We ran HSE06 on r²SCAN geometries on an O atom (bonded to 1 In and 2 Ga; 3.19 Å from the defect) at an O vacancy holding one H (charge +1; as H on metal; the missing O was bonded to 1 Ga and 3 Zn; nearest metals Ga at 1.7 Å, Zn at 2.0 Å, Zn at 2.3 Å, Zn at 2.6 Å and Ga at 3.8 Å) in low-density a-InGaZnO₄ (ρ = 4.75 g/cm³) (remark: such values missed their lab check; a learned potential made the glass) and found that its quadrupole coupling C_Q of ¹⁷O is 4.35 MHz.